Calculations on SnGeO4 (Pbcn) with r2SCAN+rVV10 yield an enthalpy of formation of -1.93 eV/atom.
Calculations on Ac₂Ge₃ (I4̄2d, tetragonal) with DFT-r2SCAN yield an enthalpy of formation of -0.75 eV/atom.
With DFT-PBEsol, we obtain for ilmenite-type NaNbO₃ (R3̄, rhombohedral) an enthalpy of formation of -2.56 eV/atom. When NaNbO3 (Pbcm) is measured, the formation enthalpy is -1315.9 kJ/mol (298 K).
With DFT-r2SCAN, we obtain for pyrite-type FeSe₂ an enthalpy of formation of -0.27 eV/atom. When FeSe2 (phase not stated) is measured, the formation enthalpy is -108.7 kJ/mol, or -0.3755 eV/atom (298.15 K, derived from measured decomposition enthalpy at 857 K, decomposition calorimetry).
With r2SCAN+rVV10, we obtain for FeTa₃N₆ (R3̄, rhombohedral) an enthalpy of formation of -1.03 eV/atom.
Calculations on Li₂Si₂O₅·10H₂O (Aea2, orthorhombic) with r2SCAN+rVV10 yield an enthalpy of formation of -1.47 eV/atom.
Calculations on ScAlTiO5 (Pnma) with DFT-r2SCAN yield an enthalpy of formation of -3.46 eV/atom.
With DFT-r2SCAN, we obtain for TiIn₂Ge (Pc, monoclinic) an enthalpy of formation of -0.30 eV/atom.
With DFT-r2SCAN, we obtain for LaSc₂N₃ (C2/m, monoclinic) an enthalpy of formation of -1.89 eV/atom.
Calculations on La₂NbO₄ (P2/m, monoclinic) with DFT-r2SCAN yield an enthalpy of formation of -3.20 eV/atom.
Calculations on CaTiO3 (R-3) with DFT-r2SCAN yield an enthalpy of formation of -3.40 eV/atom. In the lab, CaTiO3 (Pnma) shows a formation enthalpy of -1660.6 kJ/mol (298 K).
Calculations on Ca2MgS3 (C2/m) with DFT-r2SCAN yield an enthalpy of formation of -2.17 eV/atom.